- Sr2GaGeN (space group P21/m), C on N's site: r2SCAN with HSE06 band edges unpaired electron count at charge 0 1, unpaired electron count at charge -1 0.00
- AgMg2AlS4 (space group I-42m), (110) surface, ending in AgAlS2 over S, from the bulk band edges: hybrid DFT (HSE06) ionisation energy 6.94 eV
- rock-salt YS (space group Fm-3m), (110) surface, ending in half a plane of YS over YS: DFT (r2SCAN) tensile surface stress τ averaged over in-plane directions 1.2 N/m
- monoclinic RbTaO3, titanium atom occupying a tantalum lattice site (Ti_Ta), Wyckoff position 4h (0, 0.19, 0.5): r2SCAN with HSE06 band edges PL FWHM (300 K, electron capture, initial charge 0) 0.78 eV
- Li7TaO6 (space group R3), antisite tantalum on the lithium sublattice (Ta_Li), Wyck. 3a, frac. coords. 0 0 0: r2SCAN with HSE06 band edges transition level ε(+/0) measured from the VBM 4.86 eV, transition level ε(+/0) measured down from the CBM 1.24 eV, transition level ε(0/-) measured from the VBM 5.03 eV, transition level ε(0/-) measured down from the CBM 1.07 eV, transition level ε(-/2-) measured from the VBM 5.76 eV, transition level ε(-/2-) measured down from the CBM 0.33 eV
- MoSeS(0001) slab (space group P-6m2), terminated by S over Mo, from the bulk band edges: hybrid DFT (HSE06) ionisation energy 5.58 eV
- CuSbAs2 (space group I-42d), neutral copper vacancy (V_Cu), in the copper-rich limit: r2SCAN+rVV10 defect formation energy without geometry optimisation 0.85 eV, net moment change 0.0 Bohr magnetons
- Y3Pt4Ge6 (space group P21/m), neutral Y vacancy, site 2e at 0.77 0.25 0.06, Y-rich: DFT (r2SCAN) ΔE_f 3.52 eV
- C8H6Br2CdN4(001) slab (space group Cmcm), terminated by Br over CdC8N4H6, from the bulk band edges: r2SCAN+rVV10 electron affinity (EA) 5.37 eV
- Ca2NiSn2(20-1) slab (space group C2/m), terminated by Ca over Ca and Sn: DFT (r2SCAN) tensile surface stress τ averaged over in-plane directions 0.5 N/m
- Ba2AgSi3 (space group Fddd), carbon atom occupying a silicon lattice site (C_Si), 16f (0.12, 0.47, 0.12), growth conditions giving the lowest defect formation energy: r2SCAN with HSE06 band edges formation energy with the Fermi level at midgap 1.98 eV
- YPdZn2 (space group Cmcm), (010) surface, ending in Y over 2 Zn: DFT (r2SCAN) tensile surface stress τ averaged over in-plane directions 1.0 N/m
- Sc2TiO5(010) slab (space group Cmc21), terminated by O over O and ScTi: DFT (r2SCAN) Δz of surface O (positive away from the slab center) -0.06 Å
- B82-Zr2Al(0001) slab (space group P63/mmc), terminated by ZrAl over Zr: DFT (r2SCAN) E_vac − E_F 3.69 eV
- high-temperature clinoenstatite (MgSiO3) (space group C2/c), silicon vacancy (V_Si), defect formation energy minimized over growth conditions: r2SCAN with HSE06 band edges (remark: further charges may be stable) defect formation energy ΔH_D,q (q = +2, E_F = E_V) 3.81 eV, defect formation energy ΔH_D,q (q = +1, E_F = E_V) 4.47 eV, defect formation energy ΔH_D,q (q = 0, E_F = E_V) 5.98 eV, defect formation energy ΔH_D,q (q = -1, E_F = E_V) 9.17 eV, defect formation energy ΔH_D,q (q = -3, E_F = E_V) 13.98 eV, defect formation energy ΔH_D,q (q = -4, E_F = E_V) 17.95 eV
- InAs0.111Sb0.889 (space group F-43m), random alloy: r2SCAN+rVV10 mean In–As NN distance 2.67 Å, mean In–Sb NN distance 2.82 Å
- Ca3Al2As4 (space group C2/c), aluminum self-interstitial (Al_i), defect formation energy minimized over growth conditions: r2SCAN with HSE06 band edges formation energy with the Fermi level at midgap 2.75 eV
- ordered Mg0.8Zn0.2O (space group C2/m), nitrogen atom occupying an oxygen lattice site (N_O), 4i site at (0.4, 0, 0.1): r2SCAN with HSE06 band edges unpaired electron count at charge +1 2, unpaired electron count at charge 0 1, unpaired electron count at charge -1 0.00
- ordered Hf0.5Zr0.5O2 (space group Pc), titanium atom occupying a hafnium lattice site next to a lanthanum atom occupying a zirconium lattice site (Ti_Hf–La_Zr), long-range-ordered alloy: PBE0 transition level ε(0/-) measured from the VBM 1.24 eV, transition level ε(-/2-) measured from the VBM 4.28 eV, transition level ε(2-/3-) measured from the VBM 5.70 eV
- cubic Lu2O3, hafnium atom occupying a lutetium lattice site (Hf_Lu), 8a site (0, 0, 0), most favorable growth conditions for the defect: r2SCAN with HSE06 band edges (remark: further charges may be stable) defect formation energy ΔH_D,q (q = +1, E_F = E_V) -4.49 eV, defect formation energy ΔH_D,q (q = -1, E_F = E_V) 5.98 eV
- ordered ZnGe0.5Si0.5P2(001) slab (space group I-4), terminated by half a plane of P over ZnSi, from the bulk band edges: DFT (r2SCAN) electron affinity (EA) 4.44 eV
- ordered In0.5Al0.5Sb (space group I-42d), antisite antimony on the aluminum sublattice (Sb_Al): r2SCAN+rVV10 with HSE06 band edges transition level ε(2+/+) measured from the VBM 0.43 eV, transition level ε(2+/+) measured down from the CBM 0.90 eV, transition level ε(+/0) measured from the VBM 0.81 eV, transition level ε(+/0) measured down from the CBM 0.52 eV
- Sn5W8O22 (space group P63/m), tungsten vacancy (V_W), 12i site at (0.06, 0.22, 0.56): r2SCAN with HSE06 band edges (remark: further charges may be stable) zero-phonon line energy E_ZPL for capture of a hole by the defect with charge -1 1.23 eV, reorganisation energy λ for hole capture by a centre of charge -1 0.47 eV, ⟨ħω⟩ (h⁺ capture, initial q = -1) 55 meV, lower bound on the Huang–Rhys factor S for hole capture in charge state -1 8.5, classical barrier for nonradiative hole capture in charge state -1 0.31 eV, vertical emission energy for radiative hole capture by the -1 state 0.76 eV
- ordered Ga0.5Al0.5P (space group R3m), hydrogen at an interstitial site (H_i): DD-RSH-CAM transition level ε(+/-) measured from the VBM 1.29 eV, transition level ε(+/-) measured down from the CBM 1.09 eV
- Mo2Ir3B5 (space group Imm2), (011) surface, ending in B over Ir, B and B and, on the other side, ending in Mo over B, Ir, B, Mo and Ir: DFT (r2SCAN) average surface energy of the two slab faces 3.16 J m-2, tensile surface stress averaged over both faces and all in-plane directions 1.0 N/m
- Ba3Ti2O7 (space group Fmm2), barium vacancy (V_Ba), 8c position, (x, y, z) = (0, 0.18, 0.0), growth chemical potentials minimizing the defect's E_form: r2SCAN with HSE06 band edges (remark: further charges may be stable) defect formation energy ΔH_D,q (q = 0, E_F = E_V) 3.82 eV, defect formation energy ΔH_D,q (q = -1, E_F = E_V) 4.46 eV, defect formation energy ΔH_D,q (q = -2, E_F = E_V) 5.20 eV
- TiSn3O8 (space group Immm), Al on Ti's site, in the growth that favours it most: r2SCAN with HSE06 band edges (remark: further charges may be stable) defect formation energy ΔH_D,q (q = +1, E_F = E_V) 1.81 eV, defect formation energy ΔH_D,q (q = 0, E_F = E_V) 1.68 eV, defect formation energy ΔH_D,q (q = -1, E_F = E_V) 2.45 eV
- hexagonal BaTiO3 (space group P63/mmc), oxygen self-interstitial (O_i), defect formation energy minimized over growth conditions: r2SCAN with HSE06 band edges (remark: further charges may be stable; The perfect crystal gains by a distortion that a defect or a carrier set off in another calculation, so it is probably unstable at 0 K, and these numbers are for the undistorted form) defect formation energy ΔH_D,q (q = 0, E_F = E_V) 2.77 eV, defect formation energy ΔH_D,q (q = -1, E_F = E_V) 5.44 eV, defect formation energy ΔH_D,q (q = -2, E_F = E_V) 7.15 eV
- NdSeF(101) slab (space group P4/nmm), terminated by Nd over F: DFT (r2SCAN) Δz of surface Nd (positive away from the slab center) -0.26 Å
- half-Heusler ScPtSb(100) slab (space group F-43m), terminated by ScSb over Pt, from the bulk band edges: DFT (r2SCAN) electron affinity (EA) 2.99 eV
- stannite Cu2CdGeTe4, neutral copper vacancy (V_Cu), in the copper-rich limit: r2SCAN+rVV10 defect formation energy without geometry optimisation 0.37 eV
- ordered NiGe0.5Si0.5(10-1) slab (space group P21/m), terminated by Ge over Si: DFT (r2SCAN) Δz of surface Ge (positive away from the slab center) 0.00 Å